DFT results

Cu7Sb in Fm-3m
functional: DFT (r2SCAN)
density: 9.136 g/cm³
mean distance to the nearest neighbour: 2.631 Å
lattice constant a: 7.441 Å
mean distance from the Sb site to its 12 nearest neighbours: 2.631 Å

trigonal SiSb4Se7 in P-3m1, #164
functional: r²SCAN+rVV10
density: 5.685 g/cm³
mean distance to the nearest neighbour: 2.794 Å
lattice constant a: 3.998 Å
lattice constant c: 22.54 Å
mean distance from the Se site to its first shell of neighbours: 2.863 Å

orthorhombic Pt3Ni3Mg2 in Pmmm, #47
functional: DFT (r2SCAN)
density: 12.35 g/cm³
mean distance to the nearest neighbour: 2.634 Å
lattice constant a: 3.851 Å
lattice constant b: 3.884 Å
lattice constant c: 7.279 Å
mean distance from the Mg site to its 12 nearest neighbours: 2.682 Å

Mn6GaSn in P4/mmm
functional: DFT (PBEsol)
remark: not the ground state; doubtful: the cells may be in different spin or electronic states, so their differences needn't come from the stated change
density: 8.453 g/cm³
mean distance to the nearest neighbour: 2.553 Å
lattice constant a: 3.798 Å
lattice constant c: 7.056 Å
mean distance from the Sn site to its 8 nearest neighbours: 2.674 Å

hexagonal TaP in P63/mmc, #194
functional: DFT (r2SCAN)
density: 9.210 g/cm³
mean distance to the nearest neighbour: 2.437 Å
lattice constant a: 4.221 Å
lattice constant c: 4.952 Å
mean distance from the P site to its 5 nearest neighbours: 2.453 Å
experimental value: TaP (NbAs type, I41md): density 10.9 g/cm³

tetragonal La4Ni8AgHgSb6 in I-42m, #121
functional: DFT (r2SCAN)
density: 8.601 g/cm³
mean distance to the nearest neighbour: 2.673 Å
lattice constant a: 6.304 Å
lattice constant c: 20.06 Å
mean distance from the Hg site to its 4 nearest neighbours: 2.563 Å

beta-SrSi2
functional: DFT (r2SCAN)
density: 3.494 g/cm³
mean distance to the nearest neighbour: 2.612 Å
lattice constant a: 4.446 Å
lattice constant c: 13.82 Å
mean distance from the Sr site to its 12 nearest neighbours: 3.299 Å
experimental value: density 3.51 g/cm³ (α-ThSi2 type, high-pressure high-temperature synthesised form, X-ray diffraction), a = 4.438, c = 13.83 Å (α-ThSi2 type, high-pressure high-temperature synthesised form, X-ray diffraction)

rhombohedral MnGe3S2Te2 in R-3m, #166
functional: DFT (r2SCAN)
density: 5.466 g/cm³
mean distance to the nearest neighbour: 2.795 Å
lattice constant a: 4.003 Å
lattice constant c: 38.89 Å
mean distance from the Mn site to its 6 nearest neighbours: 2.680 Å